Simulation summary

hybrid DFT (HSE06) run on AlPS4 (I-4) finished: theoretical Eg = 3.4 eV
hybrid DFT (HSE06) run on Cd2BeO3 (Cmc21) finished: theoretical Eg = 2.2 eV